Computed values

[DFT (r2SCAN)] Al5W (No. 182), point defect Ru_W, substituted fraction x = 1/6: average DOS within approximately ±0.4 eV of the Fermi level = 0.212 states/eV per atom
[AM05] NiY2Zn7 (No. 115), point defect v_Zn (q = 0) (site 4 of 5), 30 atoms/cell: average DOS within approximately ±0.4 eV of the Fermi level = 0.600 states/eV per atom
[DFT (r2SCAN)] Ti2Ta3Ge3 (P63/mcm), neutral Ti vacancy, 32-atom cell: average DOS within approximately ±0.4 eV of the Fermi level = 0.719 states/eV per atom
[r2SCAN+D3(BJ)] AgPd2Zn (No. 123), point defect Ag_Pd (q = 0), 32 atoms/cell: average DOS within approximately ±0.4 eV of the Fermi level = 0.233 states/eV per atom
[DFT (PBEsol)] ZnGa8Al2 (Cmmm): average DOS within approximately ±0.4 eV of the Fermi level = 0.377 states/eV per atom
[DFT (r2SCAN)] Co2In4Sc3 (No. 174), point defect Mn_Co (6-fold site), substituted fraction x = 1/6: average DOS within approximately ±0.4 eV of the Fermi level = 0.461 states/eV per atom, electron spin polarization in an energy window around EF = -22.54 %, total magnetic moment per cell = 6.372 Bohr magnetons, maximum site-projected spin moment = 4.002 Bohr magnetons
[hybrid DFT (HSE06)] Hf5N6Ti (No. 155), point defect Na_Hf (site 1 of 2), substituted fraction x = 1/20: average DOS within approximately ±0.4 eV of the Fermi level = 0.201 states/eV per atom
[hybrid DFT (HSE06)] IrTe2Zr6 (No. 157), point defect Ti_Zr (14-fold site), substituted fraction x = 1/18: average DOS within approximately ±0.4 eV of the Fermi level = 0.491 states/eV per atom
[r2SCAN+SOC] famatinite Cu3SbS4 (I-42m), P substituting for Sb, 1 in 4: average DOS within approximately ±0.4 eV of the Fermi level = 0.189 states/eV per atom
[DFT (PBEsol)] Ba4O10Sc3 (No. 139), point defect v_Sc (q = 0) (site 2 of 2), 34 atoms/cell: average DOS within approximately ±0.4 eV of the Fermi level = 1.075 states/eV per atom
[SOGGA] Au2SnBi2 (P-1): average DOS within approximately ±0.4 eV of the Fermi level = 0.425 states/eV per atom
[TM] Cu2GeTe3 (No. 9): average DOS within approximately ±0.4 eV of the Fermi level = 0.226 states/eV per atom
[MGGAC] antiperovskite CCo3Mg, point defect Cu_Mg, 7.14% Cu substitution: average DOS within approximately ±0.4 eV of the Fermi level = 0.508 states/eV per atom, electron spin polarization in an energy window around EF = -38.55 %, total magnetic moment per cell = 58.45 Bohr magnetons, maximum site-projected spin moment = 1.588 Bohr magnetons
[optB86b-vdW] V4Al5 (I4/mmm), W substituting for V, 1 in 12: average DOS within approximately ±0.4 eV of the Fermi level = 0.744 states/eV per atom
[MS-B86bl] Cu4HfMg (No. 216): average DOS within approximately ±0.4 eV of the Fermi level = 0.400 states/eV per atom
[DFT (r2SCAN)] YRhAuAg (Pmmm) (remark: doubtful): average DOS within approximately ±0.4 eV of the Fermi level = 0.207 states/eV per atom